Compound, Space group, Functional, Density of electronic states g(E) within roughly 0.2 eV on either side of the Fermi level [states/eV per atom]
YAu4, I4/mmm, WC, 0.402